DFT results

Cu2CdSiSe2Te2 [Fmm2] | rev-vdW-DF2 (remark: doubtful: the gap is so narrow that the bands may be inverted) | average electron effective mass 0.05 m_0
Li2MnSnSe4 [I-4], +3% biaxial strain in (110), no Poisson relaxation | r2SCAN | average electron effective mass 0.52 m_0
H4GeNI3 [R3] | rev-vdW-DF2 (remark: doubtful: it relaxed to a cell whose proportions differ from the given one's by over 8%) | average electron effective mass 0.30 m_0
LiIn2AsS2 [I-4m2] | r2SCAN | average electron effective mass 0.14 m_0
NbOBrI2 [C2/m], -0.5% (010) biaxial strain | rev-vdW-DF2 | average electron effective mass 2.32 m_0
Pb2ScBiO6 [R-3] | HSE06 | average electron effective mass 0.54 m_0
ScB4N5 [I-4] | MVS (remark: doubtful) | average electron effective mass 1.43 m_0
YAuSnS3 [Cmcm] | PBEsol | average electron effective mass 0.34 m_0